1. rhombohedral BaTiO3, chromium on the titanium site, dopant: Cr, 11.1%: HSE06 (remark: doubtful: the cell's symmetry or starting geometry may have kept it from a lower structure) computed widest band gap in the vicinity of the Fermi level 2.258 eV, computed energy gap between occupied and unoccupied states 2.258 eV; vs observed: undoped BaTiO3 (perovskite, P4mm): band gap 3.3 eV (approximate)
2. Ga2Al3N5 [C2/m], (001) surface, 9.2 Å film: HSEsol ionization potential (IP) 5.52 eV
3. LiGdS2 [R-3m, #166]: B3LYP maximum local spin moment 6.852 μ_B
4. MgCe [Pm-3m, #221]: PBEsol lattice parameter a 3.770 Å, crystal density 5.096 g/cm³, average nearest-neighbour interatomic distance 3.265 Å, smallest interatomic separation 3.265 Å; vs observed: a = 3.898 Å (CsCl type, X-ray diffraction)
5. Ca3PClBr2 [P4/mmm, #123]: HSE06 mean atomic volume 28.2 A^3/atom
6. Nb5Si3 [I4/mcm, #140]: PBEsol mean density of states in a window of roughly ±0.4 eV centred on EF 0.418 states/eV per atom
7. SrPdRhGe2 [I-4m2, #119], neutral strontium vacancy, 25-site supercell, all Δμ = 0 relative to the elemental phases: PET-MAD-S 1.6 (machine-learned potential) formation energy 3.22 eV
8. SnGe9Si2 [Cm], neutral Si-on-Ge antisite (site 8 of 9), 36-atom cell, from the pure elements: r²SCAN+SOC (remark: doubtful: it includes the strain energy of another functional's geometry) formation energy 0.04 eV
9. W3Ru3Pt2 [Pmmm, #47], neutral platinum-on-tungsten antisite defect (next to 4 Pt, 4 Ru and 4 W), supercell size: 32 atoms: HSE12 mean density of states in a window of roughly ±0.4 eV centred on EF 0.364 states/eV per atom
10. K2MgSnS4 [I-42m, #121]: GAM incompressibility 24 GPa
11. A15 Cr3Ir, gallium on the iridium site, site fraction 1/8: LDA mean density of states in a window of roughly ±0.4 eV centred on EF 1.294 states/eV per atom
12. KGeO6I [P312, #149], (11-20) face, 7.6-Å-thick slab: r²SCAN ionization potential (IP) 6.92 eV
13. LuPtAl [Pnma, #62], (010) face, 8.7-Å-thick slab: HSE06 (remark: doubtful: it includes the strain energy of another functional's geometry) surface energy σ 1.66 J m⁻²
14. La4Pd2Sn5 [C2/m, #12]: r²SCAN enthalpy of formation -0.93 eV atom⁻¹
15. PbSn2ZnS4 [P1, #1]: PET-OMat-S (machine-learned potential) mean atomic volume 26.3 A^3/atom
16. NaAg2BiBr6 [R3, #146]: PBEsol computed widest band gap in the vicinity of the Fermi level 1.987 eV, computed energy gap between occupied and unoccupied states 1.987 eV
17. Y2PtNi3Si4 [P-4m2]: SG4 mean density of states in a window of roughly ±0.4 eV centred on EF 0.475 states/eV per atom
18. Mg6MnGa2 [P-62m, #189], (10-10) face, 13.9-Å-thick slab: MS1 (remark: not the ground state) electron work function 3.79 eV
19. IrPt4Pd3 [I4/mmm], (100) surface, 9.7 Å film: r²SCAN+SOC (remark: doubtful) mean density of states in a window of roughly ±0.2 eV centred on EF 1.458 states/eV per atom
20. CsIrS2 [P63/mmc]: PBEsol computed minimum direct band gap 1.276 eV
21. La3YNi8 [Cm], neutral Ni vacancy (site 4 of 4), 36-atom cell: PBEsol mean density of states in a window of roughly ±0.4 eV centred on EF 0.680 states/eV per atom
22. W3GeSi5 [Fmm2, #42], neutral tungsten vacancy (next to 1 Ge and 9 Si), supercell size: 27 atoms: HSE06 mean density of states in a window of roughly ±0.4 eV centred on EF 0.109 states/eV per atom
23. Co4InSn4Pb3 [Amm2, #38]: r²SCAN mean separation ⟨d⟩ between lead and its 4 closest neighbors 2.803 Å
24. HfWTi3C5 [R3m]: r²SCAN lattice parameter a 3.107 Å, unit-cell edge length c 38.11 Å